Calculated properties

Crystal & Space group & Method & Result \\
\hline
FrInTe & Cmcm & r²SCAN+rVV10 & solar absorptance of an opaque sample 70 %; luminous transmittance of a 10 nm thick film 71 %; energy width ΔE of the hyperbolic window 0.45 eV; average interband ε₂ between 800 and 2500 nm 5.6 \\
KPd$_2$P$_2$ & C2/m & DFT-r2SCAN & CIE 1976 lightness 70; color coordinate a* -3; CIE b* -1; chroma C* 3 \\